Calculations on BeCdSn2Bi4 [I-4] with DFT-PBEsol yield a density of states within about 0.2 eV of the Fermi level of 0.115 states/eV per atom.

Calculations on C54 titanium disilicide [Fddd, orthorhombic] (ε_biax = +1% in the (010) plane) with DFT (LDA) yield a density of states within about 0.2 eV of the Fermi level of 0.372 states/eV per atom, an energy relative to the unstrained cell of 3.813 meV/atom and a mean in-plane stress, positive in tension of 4.514 GPa.

Calculations on Zr2AuC [P63/mmc] with DFT-r2SCAN yield a density of states within about 0.2 eV of the Fermi level of 0.822 states/eV per atom.

With DFT-PBEsol, we obtain for orthorhombic TaV3CN [Imm2, orthorhombic] a density of states within about 0.2 eV of the Fermi level of 0.780 states/eV per atom, a shear modulus (Hill average) of 107.6 GPa, a Young's modulus (Hill average) of 279.0 GPa, a Drude plasma energy (mean over directions) of 3.470 eV, a resistivity times mean free path, ρλ (mean over directions) of 11.76 10⁻¹⁶ Ω m² and a Poisson's ratio (Hill average) of 0.297.

Calculations on monoclinic RuGe2 [C2/m, monoclinic] (under an applied pressure of 5 GPa) with r²SCAN+SOC (remark: doubtful: the average over energy may be far from the value at the Fermi level itself, and can even change the other way) yield a density of states within about 0.2 eV of the Fermi level of 0.165 states/eV per atom.

Calculations on orthorhombic Mo3AlGa2Sb3 [Fmm2, orthorhombic] (ε_biax = -2.4% in the (100) plane) with WC yield a density of states within about 0.2 eV of the Fermi level of 0.129 states/eV per atom.

With DFT-PBEsol, we obtain for orthorhombic CdPtSn2O6 [Cmmm, orthorhombic] a density of states within about 0.2 eV of the Fermi level of 0.075 states/eV per atom.

Calculations on SrLa2Cu [P4mm] with DFT-HSE06 yield a density of states within about 0.2 eV of the Fermi level of 0.961 states/eV per atom and a mean Fermi velocity of 2.794 10⁵ m/s.